DFT results

Calculations on a Ga atom (neighbours O at 1.84, 1.87 and 1.89 Å; H at 1.60 Å; nearest metal Zn at 2.72 Å; 1.6 Å from the defect) at interstitial H (charge -1; as H on metal; nearest metals Ga at 1.6 Å, Zn at 1.8 Å, Zn at 2.9 Å, Ga at 3.1 Å and Zn at 3.5 Å) in non-crystalline InGaZnO4 with LAK on r2SCAN geometries (remark: such values missed their lab check; a learned potential made the glass; usually not the lowest form at this charge; includes a lasting rearrangement of the glass) yield a NQCC C_Q for Ga-71 of 13.3 MHz and a quadrupole asymmetry parameter η of 0.69. Calculations on a Ga atom (bonded to 4 O at 1.82 to 1.86 Å) (the lower in coupling of 2 such) in amorphous gallium-zinc oxide (5:1 Ga:Zn) (pristine, quenched model 2) with HSE06 on r2SCAN geometries (remark: such values missed their lab check; a learned potential made the glass; the sign means little, as η is near 1) yield a NQCC C_Q for Ga-71 of -14.4 MHz. With r2SCAN with semicore states, we obtain for a Ga atom (bonded to 5 O at 1.90 to 1.95 Å) in amorphous InGaZnO_x (In/Ga/Zn molar ratio 1/2/1) (pristine, quenched model 3) (remark: such values missed their lab check; a learned potential made the glass) a NQCC C_Q for Ga-71 of 24.6 MHz. Calculations on a Ga atom (bonded to 4 O at 1.81 to 1.87 Å) (the lower in coupling of 2 such) in amorphous InGaZnO_x (In/Ga/Zn molar ratio 2/2/1) (pristine, quenched model 8) with LAK on r2SCAN geometries (remark: such values missed their lab check; a learned potential made the glass) yield a NQCC C_Q for Ga-71 of -16.9 MHz. With HSE06 on r2SCAN geometries, we obtain for a Ga atom (bonded to 4 O; 2.42 Å from the defect) at an O vacancy holding two H (charge +2; as one H on metal and a hydroxyl; the missing O was bonded to 1 In and 2 Ga; nearest metals Ga at 1.8 Å, Ga at 1.9 Å, In at 2.4 Å, Ga at 3.4 Å and In at 3.8 Å) in amorphous indium-gallium oxide (1:1 In:Ga) (remark: such values missed their lab check; a learned potential made the glass) a NQCC C_Q for Ga-71 of -25.1 MHz. With LAK on r2SCAN geometries, we obtain for a Ga atom (bonded to 4 O; 3.53 Å from the defect) at an O vacancy (charge +2; the missing O was bonded to 3 Ga; nearest metals Ga at 2.4 Å, Ga at 2.4 Å, Ga at 3.0 Å, Ga at 3.2 Å and Ga at 3.5 Å) in non-crystalline Ga2O3 (remark: such values missed their lab check; a learned potential made the glass; includes a lasting rearrangement of the glass) a NQCC C_Q for Ga-71 of 14.2 MHz. With r2SCAN meta-GGA, we obtain for a Ga atom (neighbours O at 1.87, 1.88, 1.91 and 2.08 Å; H at 1.77 Å; nearest metal In at 3.11 Å; 1.77 Å from the defect) at interstitial H (charge -1; as H on metal; nearest metals Ga at 1.8 Å, In at 1.8 Å, Zn at 2.9 Å, In at 3.0 Å and In at 3.3 Å) in amorphous InGaZnO_x (In/Ga/Zn molar ratio 3/1/2) (remark: such values missed their lab check; a learned potential made the glass; usually not the lowest form at this charge) a NQCC C_Q for Ga-71 of 18.8 MHz and a quadrupole asymmetry parameter η of 0.28. Calculations on a Ga atom (bonded to 4 O; 3.03 Å from the defect) at an O vacancy (charge +2; the missing O was bonded to 3 In and 1 Ga; nearest metals In at 2.4 Å, In at 2.4 Å, In at 2.7 Å, Ga at 3.0 Å and Ga at 3.5 Å) in amorphous indium-gallium oxide (3:1 In:Ga) with HSE06 on r2SCAN geometries (remark: such values missed their lab check; a learned potential made the glass; includes a lasting rearrangement of the glass) yield a NQCC C_Q for Ga-71 of 17.6 MHz. Calculations on a Ga atom (bonded to 4 O at 1.85 to 1.96 Å) in amorphous indium-gallium oxide (1:5 In:Ga) (pristine, quenched model 2) with r2SCAN meta-GGA (remark: such values missed their lab check; a learned potential made the glass) yield a NQCC C_Q for Ga-71 of 27.8 MHz and a quadrupole asymmetry parameter η of 0.26. With r2SCAN meta-GGA, we obtain for a Ga atom (bonded to 4 O; 3.39 Å from the defect) at an O vacancy holding one H (charge -1; as H on metal; the missing O was bonded to 3 In and 1 Ga; nearest metals Ga at 1.6 Å, In at 2.2 Å, In at 2.4 Å, In at 2.5 Å and Ga at 3.4 Å) in amorphous InGaZnO_x (In/Ga/Zn molar ratio 2/1/2) (remark: such values missed their lab check; a learned potential made the glass; the structure isn't a minimum in HSE06; it may ionize in a larger cell; metals trap two of the electrons, and in HSE06 such forms are almost never as stable as charge +1; the sign means little, as η is near 1) a NQCC C_Q for Ga-71 of -16.8 MHz and a quadrupole asymmetry parameter η of 0.99. Calculations on a Ga atom (bonded to 4 O; to 5 O without the defect; 1.85 Å from the defect) at an O vacancy (charge 0; the missing O was bonded to 1 In and 2 Ga; nearest metals Ga at 1.6 Å, Ga at 1.8 Å, In at 2.2 Å, Ga at 3.2 Å and Ga at 3.5 Å) in amorphous indium-gallium oxide (1:2 In:Ga) with LAK on r2SCAN geometries (remark: such values missed their lab check; a learned potential made the glass) yield a NQCC C_Q for Ga-71 of 25.7 MHz. Calculations on a Ga atom (neighbours O at 1.81, 1.87, 1.93 and 1.98 Å; H at 1.83 Å; nearest metal In at 3.01 Å; 1.83 Å from the defect) at an O vacancy holding one H (charge +1; as H on metal; the missing O was bonded to 1 In, 1 Ga and 2 Zn; nearest metals Ga at 1.8 Å, Zn at 2.0 Å, In at 2.1 Å, Zn at 2.7 Å and Zn at 3.0 Å) in amorphous InGaZnO_x (In/Ga/Zn molar ratio 5/1/6) with HSE06 on r2SCAN geometries (remark: such values missed their lab check; a learned potential made the glass) yield a NQCC C_Q for Ga-71 of 16.3 MHz and a quadrupole asymmetry parameter η of 0.75. Calculations on a Ga atom (bonded to 4 O; 3.78 Å from the defect) at an O vacancy holding one H (charge +1; as H on metal; the missing O was bonded to 4 Zn; nearest metals Zn at 1.8 Å, Zn at 1.9 Å, Zn at 1.9 Å, Zn at 2.7 Å and Ga at 3.8 Å) in amorphous gallium-zinc oxide (1:5 Ga:Zn) with r2SCAN meta-GGA (remark: such values missed their lab check; a learned potential made the glass) yield a NQCC C_Q for Ga-71 of 29.7 MHz and a quadrupole asymmetry parameter η of 0.71. Calculations on a Ga atom (bonded to 4 O; 2.99 Å from the defect) at an O vacancy holding one H (charge -1; as H on metal; the missing O was bonded to 3 In; nearest metals In at 1.7 Å, In at 2.1 Å, In at 2.3 Å, Ga at 3.0 Å and Zn at 3.1 Å) in amorphous InGaZnO_x (In/Ga/Zn molar ratio 4/2/3) with LAK on r2SCAN geometries (remark: such values missed their lab check; a learned potential made the glass; it may ionize in a larger cell; metals trap two of the electrons, and in HSE06 such forms are almost never as stable as charge +1) yield a NQCC C_Q for Ga-71 of 6.7 MHz. Calculations on a Ga atom (bonded to 4 O; 3.86 Å from the defect) at an O vacancy holding one H (charge -1; as H on metal; the missing O was bonded to 2 In and 1 Ga; nearest metals In at 1.9 Å, Ga at 2.1 Å, In at 2.3 Å, Zn at 2.7 Å and Zn at 3.2 Å) in amorphous In-Ga-Zn oxide (In:Ga:Zn = 2:1:1) with HSE06 on r2SCAN geometries (remark: such values missed their lab check; a learned potential made the glass; it may ionize in a larger cell; metals trap two of the electrons, and in HSE06 such forms are almost never as stable as charge +1) yield a NQCC C_Q for Ga-71 of 19.6 MHz. With HSE06 on r2SCAN geometries, we obtain for a Ga atom (bonded to 5 O at 1.86 to 2.21 Å) in amorphous InGaZnO_x (In/Ga/Zn molar ratio 1/3/2) (pristine, quenched model 3) (remark: such values missed their lab check; a learned potential made the glass) a NQCC C_Q for Ga-71 of 14.1 MHz.